Simulation summary

SCAN+rVV10 run on CuInSn2O6 (space group R3) finished: density of states within about 0.2 eV of the Fermi level = 0.736 states/eV per atom
HSE06 run on Fe₆In₂N (space group Fm3̄m) (remark: doubtful) finished: density of states within about 0.2 eV of the Fermi level = 0.297 states/eV per atom